Simulation summary

Ni$_4$Si$_8$H (Amm2, no. 38), spin-restricted by r²SCAN -> mass density 4.69 g/cc, E$_{coh}$ per atom 4.66 eV atom⁻¹, DOS at E$_F$ 0.311 per eV per atom
LaY (P63/mmc) by GGA-PBE -> mass density 5.49 g/cc, energy relative to competing phases -4 meV atom⁻¹, E$_{coh}$ per atom 4.22 eV atom⁻¹, DOS at E$_F$ 1.47 per eV per atom
A15 V3Pt (Pm-3n) by GGA-PBE -> mass density 10.38 g/cc, E$_{coh}$ per atom 5.86 eV atom⁻¹, DOS at E$_F$ 1.67 per eV per atom
TlZn26S26F (P1) by r²SCAN -> mass density 4.31 g/cc, E$_{coh}$ per atom 3.17 eV atom⁻¹
CaIrSi (P2$_1$3, no. 198) by r²SCAN -> mass density 6.84 g/cc, E$_{coh}$ per atom 5.42 eV atom⁻¹, DOS at E$_F$ 0.65 per eV per atom
BaPtCu (P6$_3$/mmc, no. 194) by r²SCAN -> mass density 8.90 g/cc, energy relative to competing phases 78 meV atom⁻¹, E$_{coh}$ per atom 4.39 eV atom⁻¹, DOS at E$_F$ 0.39 per eV per atom
alpha-SnS (Pnma) by r2SCAN+rVV10 -> mass density 5.10 g/cc, energy relative to competing phases -87 meV atom⁻¹, E$_{coh}$ per atom 3.79 eV atom⁻¹ [observed: density 5.197 g/cm³ (herzenbergite, calculated from X-ray cell), cohesive energy 682 kJ/mol (heats of formation)]
KBrO$_3$ (R3m, no. 160) by r²SCAN -> mass density 3.28 g/cc, energy relative to competing phases 145 meV atom⁻¹, E$_{coh}$ per atom 2.81 eV atom⁻¹ [observed: density 3.24 g/cm³]